First-principles data

Calculations on V$_2$Br$_5$Cl [P1] with r2SCAN+U+rVV10 yield a calculated direct gap E$_g$^dir of 1.34 eV.
With HSE, we obtain for cubic Rb$_2$TeI$_6$ a calculated direct gap E$_g$^dir of 2.09 eV.
Calculations on RbNa$_2$Zn$_3$As$_3$ [P6$_3$/mcm] with HSE yield a calculated direct gap E$_g$^dir of 1.04 eV.
With r²SCAN, we obtain for Li$_2$Mn$_2$OS$_2$ [I4/mmm] a calculated direct gap E$_g$^dir of 1.89 eV.
Calculations on CNCl [Pmmn] with PBE+D3 yield a calculated direct gap E$_g$^dir of 5.76 eV.
With HSE, we obtain for BaHfO8Rb2Si2 [P-3m1] a calculated direct gap E$_g$^dir of 6.03 eV.
With r2SCAN+rVV10, we obtain for ZrVCrTl [F$\bar{4}$3m] a calculated direct gap E$_g$^dir of 1.20 eV.
Calculations on BaHgO2 [R-3m] with r2SCANh yield a calculated direct gap E$_g$^dir of 3.82 eV, a density ρ of 6.47 g/cm3 and a formation energy with respect to competing phases of -178 meV per atom.